Calculated properties

* MgZn3O4 [Pm-3m], neutral Zn-on-Mg antisite, 32-atom cell: GGA-PBEsol mean outward shift of the defect site's first shell of neighbours 0.018 Å, largest shift of a host atom 0.018 Å
* β-Ga2Se3, neutral Se vacancy (site 2 of 3), 30-atom cell: GGA-PBEsol mean outward shift of the defect site's first shell of neighbours -0.414 Å, largest shift of a host atom 0.547 Å
* cubic Ba2AlTaO6 [Fm-3m, #225], neutral Al vacancy, 40-atom cell: GGA-PBEsol mean outward shift of the defect site's first shell of neighbours 0.091 Å, largest shift of a host atom 0.091 Å
* rhombohedral MnO [R-3m, #166], neutral O vacancy, under +4.5% of biaxial strain in the (0001) plane, 32-atom cell: GGA-PBE mean outward shift of the defect site's first shell of neighbours -0.026 Å, largest shift of a host atom 0.034 Å
* sulvanite-type Cu3TaSe4 [P-43m], neutral Cu-on-Ta antisite, 32-atom cell: GGA-PBE mean outward shift of the defect site's first shell of neighbours -0.036 Å, largest shift of a host atom 0.060 Å
* monoclinic ordered Sn0.5Si3.5GeC3 [Pm, #6], neutral C vacancy (site 5 of 6), 32-atom cell: r²SCAN mean outward shift of the defect site's first shell of neighbours -0.266 Å, largest shift of a host atom 1.341 Å
* trigonal Al3PAs2 [P3m1, #156], neutral P vacancy, under +1.2% of biaxial strain in the (0001) plane ({111} on the underlying cubic axes), 24-atom cell: GGA-PBEsol mean outward shift of the defect site's first shell of neighbours -0.148 Å, largest shift of a host atom 0.527 Å
* hexagonal Sc6GaTe2 [P-62m, #189], neutral antisite Te on the Sc sublattice (12-fold site), 27-atom cell: GGA-PBEsol mean outward shift of the defect site's first shell of neighbours 0.028 Å, largest shift of a host atom 0.380 Å
* hexagonal AuAg [P-6m2, #187], neutral antisite Au on the Ag sublattice, 36-atom cell: GGA-PBE mean outward shift of the defect site's first shell of neighbours 0.003 Å, largest shift of a host atom 0.006 Å
* Cd2SeTe [R3m], neutral Te-on-Se antisite, 28-atom cell: r²SCAN mean outward shift of the defect site's first shell of neighbours 0.136 Å, largest shift of a host atom 0.151 Å
* cubic Zr4Ru2N [Fd-3m, #227], neutral Zr vacancy (6-fold site), 28-atom cell: r²SCAN mean outward shift of the defect site's first shell of neighbours -0.145 Å, largest shift of a host atom 0.145 Å
* monoclinic ordered Mg0.5Cd0.25Zn0.25O [Cm, #8], neutral O vacancy (site 2 of 8), 32-atom cell: r²SCAN mean outward shift of the defect site's first shell of neighbours -0.029 Å, largest shift of a host atom 0.496 Å
* monoclinic ordered Ge0.5Si0.5O2 [P21, #4], neutral Si vacancy, 24-atom cell: GGA-PBE mean outward shift of the defect site's first shell of neighbours -0.205 Å, largest shift of a host atom 0.573 Å
* orthorhombic Si3Ge2Sn [Imm2, #44], neutral Ge vacancy (next to 2 Ge and 2 Sn), 30-atom cell: GGA-PBE mean outward shift of the defect site's first shell of neighbours -0.355 Å, largest shift of a host atom 0.502 Å
* Pb2AlNbO6 [P4/mmm], neutral O vacancy (next to 2 Al), 30-atom cell: GGA-PBE mean outward shift of the defect site's first shell of neighbours 0.253 Å, largest shift of a host atom 0.258 Å
* Mo4SSe7 [P3m1], neutral Se vacancy (site 6 of 7), 36-atom cell: r²SCAN+D3(BJ) mean outward shift of the defect site's first shell of neighbours -0.028 Å, largest shift of a host atom 0.055 Å
* anti-CdI2-type Ta2C, neutral Ta vacancy, 27-atom cell: GGA-PBEsol mean outward shift of the defect site's first shell of neighbours 0.071 Å, largest shift of a host atom 0.071 Å
* CdZn2Te3 [P3m1], neutral Te vacancy (next to 4 Zn), 24-atom cell: r²SCAN mean outward shift of the defect site's first shell of neighbours -0.058 Å, largest shift of a host atom 1.097 Å
* CdZnTe2 [R3m], neutral Zn vacancy, 28-atom cell: GGA-PBE mean outward shift of the defect site's first shell of neighbours -0.082 Å, largest shift of a host atom 0.285 Å
* tetragonal ordered Sn0.5Ge0.5O2 [P-421m, #113], neutral Ge vacancy, 24-atom cell: GGA-PBEsol mean outward shift of the defect site's first shell of neighbours 0.091 Å, largest shift of a host atom 0.124 Å
* trigonal Sc2InN3 [P-3m1, #164], neutral antisite In on the Sc sublattice (site 3 of 3), 48-atom cell: r²SCAN mean outward shift of the defect site's first shell of neighbours 0.042 Å, largest shift of a host atom 0.049 Å
* hexagonal ordered Mo0.5W0.5S2 [P-6m2, #187], neutral Mo vacancy, 24-atom cell: PBE+D3(BJ) mean outward shift of the defect site's first shell of neighbours -0.016 Å, largest shift of a host atom 0.029 Å
* tetragonal ordered Cd0.5Zn0.5S [P-4m2, #115], neutral antisite Zn on the S sublattice, 32-atom cell: GGA-PBEsol mean outward shift of the defect site's first shell of neighbours 0.036 Å, largest shift of a host atom 0.611 Å
* monoclinic Ti2IrPdSi4 [Pm, #6], neutral Ti vacancy (site 2 of 2), 32-atom cell: GGA-PBEsol mean outward shift of the defect site's first shell of neighbours -0.099 Å, largest shift of a host atom 0.189 Å
* InGaO3 [R3c], neutral Ga vacancy, 40-atom cell: r²SCAN mean outward shift of the defect site's first shell of neighbours 0.196 Å, largest shift of a host atom 0.300 Å
* CoNiSi4 [P4/mmm], neutral Ni-on-Si antisite, 24-atom cell: GGA-PBEsol mean outward shift of the defect site's first shell of neighbours -0.010 Å, largest shift of a host atom 0.060 Å
* orthorhombic ordered Sn0.5Si0.5O2 [Cmmm, #65], neutral O vacancy (4-fold site), 24-atom cell: GGA-PBEsol mean outward shift of the defect site's first shell of neighbours -0.217 Å, largest shift of a host atom 0.830 Å
* rock-salt ZrN, neutral Zr vacancy, 32-atom cell: GGA-PBEsol mean outward shift of the defect site's first shell of neighbours 0.061 Å, largest shift of a host atom 0.061 Å
* tetragonal ordered SrHf0.5Ti0.5O3 [I4/m, #87], neutral antisite Sr on the Ti sublattice, 40-atom cell: GGA-PBE mean outward shift of the defect site's first shell of neighbours 0.234 Å, largest shift of a host atom 0.690 Å
* tetragonal ordered Sc0.5In0.5Co3N [P4/mmm, #123], neutral Sc vacancy, 40-atom cell: GGA-PBEsol mean outward shift of the defect site's first shell of neighbours -0.001 Å, largest shift of a host atom 0.026 Å
* Ba2PbTiO6 [Fm-3m], neutral O vacancy, 30-atom cell: GGA-PBE mean outward shift of the defect site's first shell of neighbours -0.147 Å, largest shift of a host atom 0.465 Å
* TaWS4 [P-6m2], neutral W vacancy, 24-atom cell: PBE+D3(BJ) mean outward shift of the defect site's first shell of neighbours 0.037 Å, largest shift of a host atom 0.083 Å